First-principles data

| formula | system | method | remark | binding energy offset of the zinc 2p3/2 photoemission peak from the substrate's own peak [eV] |
|---|---|---|---|---|
| a-InGaZnO4 with OH coverage of 6.9 nm⁻² | surface Zn atom (bonded to 3 O, and to I of the adsorbate; 0.8 Å below the adsorbate-free surface's top heavy atom) beside reacted SiH2I2 (split into SiH2 (on O), I (on Zn) and I (on In)), adsorbed at a surface density of 0.86 × 10¹⁴ per cm² | PBEsol ΔSCF on r2SCAN+rVV10 geometries | its lab check passed, but had no case like this; one small patch, and a learned potential made the glass; the surface is metastable, as it has a lower form; other products may be lower | 0.51 |